MgScHfFe(110) (P4mm, tetragonal) (8.6 Å thick) was studied in HSE12+SOC, where its electronic DOS in a window of about ±0.2 eV centered on the Fermi energy equals 0.298 states/eV per atom.